Simulation summary

bare Mo(110), reaction Ru(EtCp)2 → C14H17Ru* + H* (by C-H scission; Ru(EtCp)2 = bis(ethylcyclopentadienyl)ruthenium) at a full inhibitor layer of aniline (bound by aniline → C6H6N* + ½ H2; 2.6 per nm²), 1.54 nm² cell by rev-vdW-DF2//r2SCAN+rVV10 (remark: not checked against measurements; a product has no bond to the surface, and might desorb; other bonds change too) → E(adsorbed products) − E(separated reactants) 0.39 eV
gas-phase dissociative electron attachment e⁻ + SiH3(CH2Ph) → SiH2(CH2Ph)⁻ + H by PBE0-D3(BJ)//ωB97X-D3(BJ) (remark: not checked against measurements) → thermochemical threshold at 0 K 2.31 eV
O interstitial in amorphous In-Zn-O (In:Zn = 2:1), at a site where it rests at charge 0 as a peroxide ion, with O bonded to In at 2.26 Å, In at 2.31 Å, In at 2.34 Å, and O bonded to In at 2.22 Å, In at 2.33 Å, Zn at 2.47 Å by r2SCAN (remark: a learned potential made the glass; not checked against measurements, and a related check on crystals missed; a single hole may be bound too weakly; one site in one model) → U_eff -0.28 eV
germanium (space group Fd-3m) with a substitutional lead concentration of 1.4×10²¹ atoms/cm³ (3.12 at.%), periodic array of neutral dopants, at the undoped r2SCAN lattice, no spin-orbit coupling, conduction band edge taken at L by HSE06 on r2SCAN geometries (remark: not checked against measurements) → zone-folding-corrected conduction-band group velocity relative to the undoped band's, at the Fermi level that one electron per dopant would give 1.01, conduction-band unfolding weight at the nominal Fermi energy for one electron per impurity 96 %, projection of the conduction band onto Pb atoms at the Fermi energy for one electron per dopant atom 3.4 %, CB weight on replaced host atom (undoped, at E<sub>F</sub> for n = N<sub>dopant</sub>) 3.1 %
diamond cubic Si [Fd-3m], Co on Si's site, neutral, 1 unpaired electron, 1e20 defects/cm³ by r2SCAN + T-matrix and Boltzmann transport (remark: this method missed its lab check; leaves out scattering by the defect's spin or reorientation; rough, as its electronic state depends on the k-points) → κ<sub>L</sub> (300 K, defect mass perturbation only) 120 W/mK, lattice thermal conductivity at room temperature with defect scattering from force-constant changes only 49.5 W/mK
gas-phase reaction VMe4 + H2O → VMe3(OH) + CH4 by ωB97M(2)//PBE0-D3(BJ) (remark: not checked against measurements; the barrier from the reactants' complex may be much higher) → enthalpy of activation at 298 K (one step, relative to separated reactants) 23.6 kJ/mol
monoclinic (P21/c) HfO2 with C on 3.12% of the cation sites, stress-free, one quasi-random Hf31CO64 cell by LDA (remark: not checked against measurements) → one third of the trace of the optical dielectric tensor 4.89
a-SiO<sub>2</sub> (4.1 OH/nm²), C atom (in CF2; bonded to 2 F, and to O and Si of the surface) of reacted CF2 (inserted into a surface Si-O bond), coverage 0.69 per nm² by PBEsol ΔSCF on r2SCAN+rVV10 geometries (remark: its lab check passed, but had no case like this; one small patch, and a learned potential made the glass; the surface is metastable, as it has a lower form; other products may be lower) → C 1s binding energy (referenced to the vacuum level of the adsorbate-free surface, calibrated to one measured line) 296.00 eV
aqueous conversion of [Mn(C2H6O7P2)(H2O)4] (octahedral, sextet, ligand bound by 2 phosphoryl O, protonated at alcohol O and phosphoryl O ×2) to [Mn(C2H6O7P2)(H2O)3] (trigonal bipyramidal, sextet, ligand bound by 2 phosphoryl O, protonated at alcohol O and phosphoryl O ×2), balanced by liquid water; ligand, in any protonation state: 1-hydroxyethane-1,1-diphosphonate by r2SCAN-D4/SMD//B3LYP-D4 with no outer waters (remark: not checked against measurements) → standard-state Gibbs free energy change (25 °C) 15.7 kJ/mol
reaction Ru(chd)* → Ru(cyclo[CH2CHCHCHCHCH])* + H* on Ru(0001), chd: 1,3-cyclohexadiene by optB88-vdW//rev-vdW-DF2 (remark: the same calculation in rev-vdW-DF2 missed its lab check; the barrier may be too low, as DFT didn't follow the whole path) → activation energy (E<sub>a</sub>) relative to the adsorbed reactant state 0.62 eV
Cl substituting for Si at the metastable form of the coincidence interface of tetragonal MoSi2(110) with O-terminated α-quartz SiO2(0001), one solute atom per 1.59 nm², matched at 9:7 surface cells, rotated by 19°, SiO2 strained by 4.4% and 4% by r2SCAN (remark: not checked against measurements; an idealized interface, with no sites tried inside the SiO2; the partner has distorted; the clean interface may be only metastable; the host has moments that may be an artifact; the solute relaxes over 1 Å off that site) → ΔE<sub>seg</sub> for the lowest-energy segregation site, bulk MoSi<sub>2</sub> substitutional reference (negative = attractive) -4.49 eV
rutile SnO<sub>2</sub>(110) fluorinated to 4.7 terminal and 4.7 bridging F/nm² and then modified by replacing 3.1 O/nm² at 2 F per O removed, 1.29 nm² cell by rev-vdW-DF2//r2SCAN+rVV10 (remark: a rebuilt layer, which a real surface needn't reach; sensitive to the slab's thickness) → vacuum level offset between the modified and unmodified surfaces (modified minus unmodified), referenced to the bulk-like region of the slab 0.76 eV